Simulation summary

Formula; Symmetry; Case; Functional; Calculated band gap [eV]
CrMoB; P4/mbm; superlattice with a 1 + 1 repeat; GGA-PBEsol; 0.00